Simulation summary

GeB2O4 (space group Ama2, No. 40); DFT-r2SCAN; density 4.14 g/cm³; energy above competing phases 127 meV/atom; cohesive energy 6.03 eV/atom